Calculated properties

Formula; Symmetry; Case; Functional; Remark; Surface energy [J/m²]
Ba2H2O; Ibam; (121) slab; DFT (r2SCAN); -; 0.33
calcium gallium oxide (CaGa4O7); C2/c; (201) slab; DFT (r2SCAN); -; 1.20
titanium sulfide (TiS); P-6m2; (11-20) slab; DFT (r2SCAN); -; 1.78
Cs2SnGe3O9; P63/m; (10-11) surface; DFT (r2SCAN); may be polar; 1.15